The H$_{\mathrm{i}}$–N$_{\mathrm{O}}$ center in monoclinic ZrO$_{2}$ (#14) (0 charge state, on the oxygen site with 3 zirconium neighbors between 2.05 and 2.16 Å) was studied in DFT-r2SCAN (remark: such values missed their lab check), where its defect-induced change in the 1s binding energy of one oxygen atom 2.4 Å from the center of the defect (initial-state model, relative to the perfect crystal) equals -0.02 eV, its initial-state O 1s BE shift vs. pristine bulk (one atom at 2.6 Å from the defect center, lower-valued of 2 distinct environments there) equals -0.10 eV, its initial-state ΔE$_{B}$(O 1s) w.r.t. perfect crystal (one atom at r = 2.6 Å from defect center, higher-valued of 2 site types at this r) equals 0.00 eV, its mean initial-state O 1s binding energy shift of 2 atoms at 2.7 Å from the defect centre, relative to the pristine crystal equals -0.06 eV, its defect-induced change in the 1s binding energy of one oxygen atom 2.9 Å from the center of the defect (initial-state model, relative to the perfect crystal) equals -0.02 eV and its defect-induced change in the 1s binding energy of one oxygen atom 3.0 Å from the center of the defect (initial-state model, relative to the perfect crystal) equals 0.02 eV.
Within DFT-r2SCAN, the Zn$_{\mathrm{Sn}}$ defect in rutile SnO$_{2}$ (net charge -2 e) (remark: such values missed their lab check) is found to have an average initial-state O 1s core-level shift (CLS, binding-energy scale) from pristine bulk for 4 atoms in the shell 2.1 Å from the defect center, lower in value of the shell's 2 environments of -1.53 eV, an initial-state O 1s core-level binding energy shift relative to the pristine crystal, averaged over 2 atoms at 2.1 Å from the defect center (higher value of 2 inequivalent site types at that distance) of -1.38 eV and a mean initial-state O 1s binding energy shift of 4 atoms at 3.6 Å from the defect centre, relative to the pristine crystal of -0.67 eV.
Within DFT-r2SCAN, the O$_{\mathrm{i}}$–Sn$_{\mathrm{In}}$ center in cubic In$_{2}$O$_{3}$ (-1 charge state, on the indium site with 6 oxygen neighbors between 2.13 and 2.23 Å) (remark: such values missed their lab check) is found to have a defect-induced change in the 1s binding energy of one oxygen atom 3.2 Å from the center of the defect (initial-state model, relative to the perfect crystal) of -0.61 eV, a defect-induced change in the 1s binding energy of one oxygen atom 3.3 Å from the center of the defect (initial-state model, relative to the perfect crystal) of -0.23 eV, an initial-state O 1s BE shift vs. pristine bulk (one atom at 3.4 Å from the defect center, lower-valued of 2 distinct environments there) of -0.90 eV and an initial-state ΔE$_{B}$(O 1s) w.r.t. perfect crystal (one atom at r = 3.4 Å from defect center, higher-valued of 2 site types at this r) of -0.62 eV.
Si on Hf's site next to interstitial N in monoclinic HfO2 (P21/c) (charge -1, on the O site with 4 Hf at 2.14 to 2.25 Å) was studied in DFT-r2SCAN (remark: such values missed their lab check), where its defect-induced change in the 1s binding energy of one oxygen atom 3.6 Å from the center of the defect (initial-state model, relative to the perfect crystal) equals -0.27 eV, its initial-state O 1s BE shift vs. pristine bulk (one atom at 3.7 Å from the defect center, lower-valued of 2 distinct environments there) equals -0.41 eV and its initial-state ΔE$_{B}$(O 1s) w.r.t. perfect crystal (one atom at r = 3.7 Å from defect center, higher-valued of 2 site types at this r) equals -0.14 eV.
Within DFT-r2SCAN, P on Al's site in α-Al2O3 (R-3c) (charge +2) (remark: such values missed their lab check) is found to have a mean initial-state O 1s binding energy shift of 3 atoms at 1.7 Å from the defect centre, relative to the pristine crystal of 1.90 eV, a mean initial-state O 1s binding energy shift of 3 atoms at 1.8 Å from the defect centre, relative to the pristine crystal of 1.90 eV and a mean initial-state O 1s binding energy shift of 3 atoms at 3.2 Å from the defect centre, relative to the pristine crystal of 0.79 eV.
Within DFT-r2SCAN, the V$_{\mathrm{Si}}$–C$_{\mathrm{Si}}$ center in low quartz (SiO$_{2}$) (net charge 0 e) (remark: such values missed their lab check) is found to have an initial-state O 1s BE shift vs. pristine bulk (one atom at 1.5 Å from the defect center, lower-valued of 2 distinct environments there) of 2.34 eV, an initial-state ΔE$_{B}$(O 1s) w.r.t. perfect crystal (one atom at r = 1.5 Å from defect center, higher-valued of 2 site types at this r) of 3.52 eV, a defect-induced change in the 1s binding energy of one oxygen atom 1.7 Å from the center of the defect (initial-state model, relative to the perfect crystal) of 0.10 eV, a defect-induced change in the 1s binding energy of one oxygen atom 1.8 Å from the center of the defect (initial-state model, relative to the perfect crystal) of 1.23 eV, a defect-induced change in the 1s binding energy of one oxygen atom 3.2 Å from the center of the defect (initial-state model, relative to the perfect crystal) of -0.03 eV and a defect-induced change in the 1s binding energy of one oxygen atom 3.3 Å from the center of the defect (initial-state model, relative to the perfect crystal) of 0.24 eV.
The Si$_{\mathrm{Ga}}$ defect in InGaZnO$_{4}$ (#10) (net charge +1, row-wise ordering of Ga and Zn atoms) was studied in DFT-r2SCAN (remark: such values missed their lab check), where its defect-induced change in the 1s binding energy of one oxygen atom 1.6 Å from the center of the defect (initial-state model, relative to the perfect crystal) equals 0.48 eV, its mean initial-state O 1s binding energy shift of 3 atoms at 1.7 Å from the defect centre, relative to the pristine crystal equals 0.71 eV, its defect-induced change in the 1s binding energy of one oxygen atom 2.6 Å from the center of the defect (initial-state model, relative to the perfect crystal) equals -0.13 eV and its defect-induced change in the 1s binding energy of one oxygen atom 4.0 Å from the center of the defect (initial-state model, relative to the perfect crystal) equals 0.50 eV.
Within DFT-r2SCAN, the Sn$_{\mathrm{Zn}}$–Li$_{\mathrm{Zn}}$ center in ZnO (net charge +1 e) (remark: such values missed their lab check) is found to have a defect-induced change in the 1s binding energy of one oxygen atom 1.4 Å from the center of the defect (initial-state model, relative to the perfect crystal) of 0.57 eV, a defect-induced change in the 1s binding energy of one oxygen atom 1.5 Å from the center of the defect (initial-state model, relative to the perfect crystal) of 0.24 eV, a mean initial-state O 1s binding energy shift of 2 atoms at 2.8 Å from the defect centre, relative to the pristine crystal of 0.97 eV, a mean initial-state O 1s binding energy shift of 2 atoms at 3.0 Å from the defect centre, relative to the pristine crystal of -0.39 eV, a defect-induced change in the 1s binding energy of one oxygen atom 3.4 Å from the center of the defect (initial-state model, relative to the perfect crystal) of 0.99 eV and a defect-induced change in the 1s binding energy of one oxygen atom 5.0 Å from the center of the defect (initial-state model, relative to the perfect crystal) of 0.57 eV.
Na on Ga's site in β-Ga2O3 (C2/m) (charge -2, on the Ga site with 6 O at 1.94 to 2.07 Å) was studied in DFT-r2SCAN (remark: such values missed their lab check), where its defect-induced change in the 1s binding energy of one oxygen atom 2.1 Å from the center of the defect (initial-state model, relative to the perfect crystal) equals -1.81 eV, its average initial-state O 1s core-level shift (CLS, binding-energy scale) from pristine bulk for 2 atoms in the shell 2.2 Å from the defect center, lower in value of the shell's 2 environments equals -1.73 eV, its initial-state ΔE$_{B}$(O 1s) w.r.t. perfect crystal (one atom at r = 2.2 Å from defect center, higher-valued of 2 site types at this r) equals -1.47 eV, its mean initial-state O 1s binding energy shift of 2 atoms at 2.3 Å from the defect centre, relative to the pristine crystal equals -1.38 eV and its defect-induced change in the 1s binding energy of one oxygen atom 3.4 Å from the center of the defect (initial-state model, relative to the perfect crystal) equals -0.51 eV.
The H$_{\mathrm{i}}$–Al$_{\mathrm{Hf}}$ center in HfZrO$_{4}$ (#7) (ferroelectric orthorhombic phase with alternating (001) planes of Hf and Zr, q = 0) was studied in DFT-r2SCAN (remark: such values missed their lab check), where its defect-induced change in the 1s binding energy of one oxygen atom 2.9 Å from the center of the defect (initial-state model, relative to the perfect crystal) equals -0.07 eV, its mean initial-state O 1s binding energy shift of 2 atoms at 3.0 Å from the defect centre, relative to the pristine crystal equals 0.06 eV, its defect-induced change in the 1s binding energy of one oxygen atom 3.6 Å from the center of the defect (initial-state model, relative to the perfect crystal) equals 0.01 eV and its defect-induced change in the 1s binding energy of one oxygen atom 3.8 Å from the center of the defect (initial-state model, relative to the perfect crystal) equals 0.20 eV.
Within DFT-r2SCAN, the V$_{\mathrm{O}}$–Cl$_{\mathrm{O}}$ center in Cu$_{2}$O (#224) (net charge -1 e) (remark: such values missed their lab check) is found to have a defect-induced change in the 1s binding energy of one oxygen atom 3.6 Å from the center of the defect (initial-state model, relative to the perfect crystal) of -0.29 eV, a defect-induced change in the 1s binding energy of one oxygen atom 3.8 Å from the center of the defect (initial-state model, relative to the perfect crystal) of -0.76 eV, a defect-induced change in the 1s binding energy of one oxygen atom 4.5 Å from the center of the defect (initial-state model, relative to the perfect crystal) of -0.67 eV and a defect-induced change in the 1s binding energy of one oxygen atom 6.0 Å from the center of the defect (initial-state model, relative to the perfect crystal) of -0.80 eV.
Within DFT-r2SCAN, the Mg$_{\mathrm{Ge}}$ defect in quartz-type GeO$_{2}$ (net charge -2 e) (remark: such values missed their lab check) is found to have a mean initial-state O 1s binding energy shift of 4 atoms at 1.9 Å from the defect centre, relative to the pristine crystal of -3.14 eV, a mean initial-state Ge 2p binding energy shift of 2 atoms at 3.1 Å from the defect centre, relative to the pristine crystal of -1.83 eV, a mean initial-state Ge 2p binding energy shift of 2 atoms at 3.2 Å from the defect centre, relative to the pristine crystal of -1.85 eV, a defect-induced change in the 1s binding energy of one oxygen atom 3.3 Å from the center of the defect (initial-state model, relative to the perfect crystal) of -1.11 eV, an average initial-state O 1s core-level shift (CLS, binding-energy scale) from pristine bulk for 2 atoms in the shell 3.4 Å from the defect center, lower in value of the shell's 2 environments of -1.39 eV and an initial-state ΔE$_{B}$(O 1s) w.r.t. perfect crystal (one atom at r = 3.4 Å from defect center, higher-valued of 2 site types at this r) of -1.10 eV.
The Sb$_{\mathrm{Y}}$ defect in cubic Y$_{2}$O$_{3}$ (#206) (-2 charge state, on the yttrium site with 6 oxygen neighbors between 2.25 and 2.33 Å) was studied in DFT-r2SCAN (remark: such values missed their lab check), where its defect-induced change in the 1s binding energy of one oxygen atom 3.7 Å from the center of the defect (initial-state model, relative to the perfect crystal) equals -0.48 eV and its defect-induced change in the 1s binding energy of one oxygen atom 3.9 Å from the center of the defect (initial-state model, relative to the perfect crystal) equals -0.42 eV.
The H$_{\mathrm{i}}$–F$_{\mathrm{O}}$ center in HfSiO$_{4}$ (#141) (net charge 0 e) was studied in DFT-r2SCAN (remark: such values missed their lab check), where its mean initial-state O 1s binding energy shift of 2 atoms at 3.2 Å from the defect centre, relative to the pristine crystal equals -0.06 eV, its defect-induced change in the 1s binding energy of one oxygen atom 3.3 Å from the center of the defect (initial-state model, relative to the perfect crystal) equals -0.04 eV, its defect-induced change in the 1s binding energy of one oxygen atom 4.2 Å from the center of the defect (initial-state model, relative to the perfect crystal) equals 0.18 eV and its defect-induced change in the 1s binding energy of one oxygen atom 4.8 Å from the center of the defect (initial-state model, relative to the perfect crystal) equals -0.17 eV.
Within DFT-r2SCAN, the O$_{\mathrm{i}}$–H$_{\mathrm{i}}$ center in hexagonal La$_{2}$O$_{3}$ (+1 charge state, on the 6-fold coordinated O site (O–La = 2.73 Å)) (remark: such values missed their lab check) is found to have a defect-induced change in the 1s binding energy of one oxygen atom 1.4 Å from the center of the defect (initial-state model, relative to the perfect crystal) of 2.49 eV, a defect-induced change in the 1s binding energy of one oxygen atom 1.8 Å from the center of the defect (initial-state model, relative to the perfect crystal) of 0.18 eV, a defect-induced change in the 1s binding energy of one oxygen atom 2.1 Å from the center of the defect (initial-state model, relative to the perfect crystal) of 1.95 eV, a defect-induced change in the 1s binding energy of one oxygen atom 2.8 Å from the center of the defect (initial-state model, relative to the perfect crystal) of 2.54 eV, a defect-induced change in the 1s binding energy of one oxygen atom 3.1 Å from the center of the defect (initial-state model, relative to the perfect crystal) of 0.14 eV and a defect-induced change in the 1s binding energy of one oxygen atom 3.6 Å from the center of the defect (initial-state model, relative to the perfect crystal) of 0.20 eV.